Calculated properties

a Ge dangling bond (backed by three Si) near the interface of SiO2 on relaxed Si0.75Ge0.25(001), 0.5 Å into the Si0.75Ge0.25 from interface 2, total charge +1, reaction: Ge-H + H in a bond of the channel → bare Ge + H2; HSE06 (remark: one path at one site in one model; may include a change elsewhere in the stack; the reactants have a lower arrangement; this method missed its lab check); activation energy of the forward reaction 1.44 eV; reaction energy ΔE_r (E_FS − E_IS) 0.77 eV
V_O near the interface of SiO2 on Si0.5Ge0.5(001), Si0.5Ge0.5 lattice-matched in plane to Si, 2.0 Å into the amorphous SiO2 from interface 1, total charge 0, reaction: Si-Si + HF → Si-F + H-Si; HSE06 (remark: one path at one site in one model; an end point may not be fully relaxed; the climb out of an intermediate well exceeds this barrier; more than one step, with one saddle converged; not checked against measurements); activation energy of the forward reaction 1.16 eV
a regular Al-O bond near the interface of Al2O3 on In0.5Ga0.5As(110), 1.8 Å into the amorphous Al2O3 from interface 1, the upper (110) face of In0.5Ga0.5As against Al2O3, total charge 0, reaction: Al-O + H2 → Al-H + H-O; HSE06 (remark: one path at one site in one model; may include a change elsewhere in the stack; not checked against measurements); activation energy of the forward reaction 0.71 eV; activation energy of the reverse reaction 0.12 eV; reaction energy ΔE_r (E_FS − E_IS) 0.59 eV